First-principles data

Task: estimate the r²SCAN result for Cu2AlBSe4 (I-4, No. 82) (temperature: 900, carriers: electrons, doping: 19).
Answer: fraction of electron scattering due to polar phonons in the pure crystal at 900 K 88 %, 1/τ_POP (electrons, pure crystal, 900 K) 83.7 per ps, conduction-band deformation potential 7.0 eV, high-frequency dielectric constant used as input to AMSET 7.8, DC dielectric constant specified in the AMSET settings 9.5 and effective polar phonon energy 42 meV

Q: What does AMSET without the carriers' screening of phonons (r²SCAN's bands fitted to HSE06's, with spin-orbit coupling) give for BaCuCl3 (P21/c, No. 14)?
A: The fraction of electron scattering due to polar phonons in the pure crystal at 900 K is 99 %, the AMSET peak σS² along the most favourable axis divided by σS² along the least favourable axis at equal n-type doping and 900 K is 1.8, the maximum n-type power factor along the best axis at 900 K (AMSET) is 0.6 μW/(cm K²), the σ (AMSET, n_e = 10¹⁹ cm⁻³, T = 900 K) is 2 S/cm and the electron drift mobility μ computed using AMSET at a carrier density of 10¹⁹ cm⁻³ and 900 K is 1 cm²/Vs.

Q: What does AMSET without the carriers' screening of phonons (r²SCAN's bands fitted to HSE06's, with spin-orbit coupling) give for sanmartinite (zinc tungstate)?
A: The fraction of electron scattering due to polar phonons in the pure crystal at 900 K is 99 %, the AMSET peak σS² along the most favourable axis divided by σS² along the least favourable axis at equal n-type doping and 900 K is 1.5, the maximum n-type power factor along the best axis at 900 K (AMSET) is 2.1 μW/(cm K²), the σ (AMSET, n_e = 10¹⁹ cm⁻³, T = 900 K) is 1 S/cm and the electron drift mobility μ computed using AMSET at a carrier density of 10¹⁹ cm⁻³ and 900 K is 1 cm²/Vs.

Task: estimate the AMSET without the carriers' screening of phonons (r²SCAN's bands fitted to HSE06's, with spin-orbit coupling) result for InGa7N8 (Cm, No. 8).
Answer: fraction of electron scattering due to polar phonons in the pure crystal at 900 K 96 %, AMSET peak σS² along the most favourable axis divided by σS² along the least favourable axis at equal n-type doping and 900 K 1.1, maximum n-type power factor along the best axis at 900 K (AMSET) 5.4 μW/(cm K²), σ (AMSET, n_e = 10¹⁹ cm⁻³, T = 900 K) 93 S/cm and electron drift mobility μ computed using AMSET at a carrier density of 10¹⁹ cm⁻³ and 900 K 58 cm²/Vs

Task: estimate the AMSET without the carriers' screening of phonons (r²SCAN's bands fitted to HSE06's, with spin-orbit coupling) result for Zn2Sn2Sb3P (C2, No. 5) (temperature: 900, bands: hse06, carriers: electrons, doping: 19).
Answer: fraction of electron scattering due to polar phonons in the pure crystal at 900 K 71 %, 1/τ_POP (electrons, pure crystal, 900 K) 17.6 per ps, σ (AMSET, n_e = 10¹⁹ cm⁻³, T = 900 K) 368 S/cm and n-type Seebeck coefficient S (10¹⁹ cm⁻³, 900 K, AMSET) -314 μV/K

Q: What does AMSET without the carriers' screening of phonons (r²SCAN's bands fitted to HSE06's, with spin-orbit coupling) give for indium gallium zinc oxide (ZnInGaO4) (R3m, No. 160)?
A: The fraction of electron scattering due to polar phonons in the pure crystal at 900 K is 98 %, the AMSET peak σS² along the most favourable axis divided by σS² along the least favourable axis at equal n-type doping and 900 K is 1.0, the maximum n-type power factor along the best axis at 900 K (AMSET) is 2.9 μW/(cm K²), the σ (AMSET, n_e = 10¹⁹ cm⁻³, T = 900 K) is 33 S/cm and the electron drift mobility μ computed using AMSET at a carrier density of 10¹⁹ cm⁻³ and 900 K is 20 cm²/Vs.

Task: estimate the AMSET without the carriers' screening of phonons (r²SCAN's bands fitted to HSE06's, with spin-orbit coupling) result for Ruddlesden–Popper Ba3Sn2O7.
Answer: fraction of electron scattering due to polar phonons in the pure crystal at 900 K 98 %, AMSET peak σS² along the most favourable axis divided by σS² along the least favourable axis at equal n-type doping and 900 K 65.8, maximum n-type power factor along the best axis at 900 K (AMSET) 3.3 μW/(cm K²), σ (AMSET, n_e = 10¹⁹ cm⁻³, T = 900 K) 12 S/cm and electron drift mobility μ computed using AMSET at a carrier density of 10¹⁹ cm⁻³ and 900 K 7 cm²/Vs

Q: What does AMSET without the carriers' screening of phonons (r²SCAN's bands fitted to HSE06's, with spin-orbit coupling) give for BiAlTeO6 (P312, No. 149)?
A: The fraction of electron scattering due to polar phonons in the pure crystal at 900 K is 97 %, the AMSET peak σS² along the most favourable axis divided by σS² along the least favourable axis at equal n-type doping and 900 K is 1.6, the maximum n-type power factor along the best axis at 900 K (AMSET) is 3.1 μW/(cm K²), the σ (AMSET, n_e = 10¹⁹ cm⁻³, T = 900 K) is 4 S/cm and the electron drift mobility μ computed using AMSET at a carrier density of 10¹⁹ cm⁻³ and 900 K is 3 cm²/Vs.